{"formula": "LaYO3", "sg": "P3m1", "xc": "PET-MAD-S 1.6 (machine-learned potential)", "volume [Å³/atom]": 15}